elementary step C₂H₂* → 2CH* on the Co(0001) surface by RPBE//rev-vdW-DF2 (remark: not checked against measurements) → surface reaction energy ΔE, each adsorbate in its own cell 0.56 eV
Sr-doped m-Hf₀.₂₅Zr₀.₇₅O₂ (P21/c), 3.12 cat% Sr, with 1.56% compensating O vacancies, relaxed lattice parameters and positions (zero stress), one Zr₂₄Hf₇SrO₆₃ SQS, no configurational averaging by r2SCAN+rVV10 → average Bader charge per Sr atom 1.59 e, average Bader charge per Zr atom 2.68 e, average Bader charge per Hf atom 2.72 e, average Bader charge per O atom -1.35 e
surface step SiH₄(ads) → SiH₃(ads) + H(ads) on CsCl-structured RuSi(110) with mixed Ru/Si termination by RPBE//rev-vdW-DF2 (remark: it probably has a faster way to split) → reaction barrier measured from the adsorbed reactant 0.41 eV, TS energy vs. gas-phase reactant -0.53 eV
Si(100)-(2×1), with one H on each dimer atom, B atom (bonded to 4 H, and to Si of the surface) of intact adsorbed BH3, coverage 0.85 per nm² by r2SCAN+rVV10 → minimum bond distance r_min(B–H) 1.20 angstrom, largest bond length d(B–H) 1.31 angstrom, length of the B-Si bond to the substrate 2.24 angstrom, height relative to the topmost heavy atom of the surface before adsorption 1.7 angstrom